Calculated properties

CCSD(T)//ωB97X-D3(BJ) gives gaseous Ti(OMe)4 (name: tetramethoxotitanium) (remark: not checked against measurements; a large triples correction) a vertical detachment energy (VDE) of the anion of 1.07 eV.